Crystal	Symmetry	Case	Theory	Remark	Result	experiment
AuCuSn2	Imm2	-	DFT-LDA	-	density of states at the Fermi level 0.287 states/eV per atom	-
SSeV	P3m1	-	DFT-LDA	doubtful	density of states at the Fermi level 0.848 states/eV per atom; largest spin moment on one atom 0.000 μB	-
CoFePd2	P4/mmm	-	GGA-PBE	-	density of states at the Fermi level 0.795 states/eV per atom; mean Fermi velocity 3.311 10⁵ m/s; spin polarisation near the Fermi level -64.58 %; largest spin moment on one atom 3.094 μB	-
BiIn	F-43m	-	vdW-DF2	-	density of states at the Fermi level 0.186 states/eV per atom; mean Fermi velocity 4.727 10⁵ m/s	-
hexagonal NW	P-6m2	-	r²SCAN	-	density of states at the Fermi level 0.506 states/eV per atom; mean Fermi velocity 7.182 10⁵ m/s	-
MoReSe4	P-6m2	on the lattice of MoReS4	r²SCAN	-	density of states at the Fermi level 0.492 states/eV per atom	-
Nb3Si	Pm-3n	on the lattice of Mo3Si	r²SCAN	-	density of states at the Fermi level 0.992 states/eV per atom; shear modulus (Hill average) 139.4 GPa; Young's modulus (Hill average) 363.7 GPa; elastic constant C11 561.0 GPa; elastic constant C12 184.8 GPa; elastic constant C44 113.9 GPa	-
C2NbSi	P6_3mc	at 16 GPa	GGA-PBE	-	density of states at the Fermi level 0.427 states/eV per atom	-
KLaRuO4	I4mm	+1.5% biaxial strain in the (001) plane	GGA-PBE	-	density of states at the Fermi level 0.718 states/eV per atom; mean in-plane stress, positive in tension 3.843 GPa	-
GaLa2O6Ti	P4/mmm	-	PBEsol+U	-	density of states at the Fermi level 0.298 states/eV per atom; largest spin moment on one atom 0.610 μB	-
Ta2NbC3	P-3m1	-	GGA-PBEsol	-	density of states at the Fermi level 0.287 states/eV per atom	-
GePbC	P3m1	-	r²SCAN	-	density of states at the Fermi level 0.344 states/eV per atom	-
CoFe	Cmm2	-	GGA-PBEsol	-	density of states at the Fermi level 1.045 states/eV per atom; spin polarisation near the Fermi level -64.49 %; largest spin moment on one atom 2.517 μB	CoFe (Pm-3m): ordered moment 2.9 μB (for Fe)
HfNbO6Pb2	P4/mmm	-	revTPSS	-	density of states at the Fermi level 0.402 states/eV per atom	-
B4FeNi3	Pm	+5.4% shear strain between [010] and [001]	GGA-PBE	-	density of states at the Fermi level 0.424 states/eV per atom; spin polarisation near the Fermi level -9.08 %; largest spin moment on one atom 0.747 μB	-
Cs2ZrF4I2	P4/mmm	on the lattice of Cs2ZrF4Br2	GGA-PBE	-	density of states at the Fermi level 0.439 states/eV per atom	-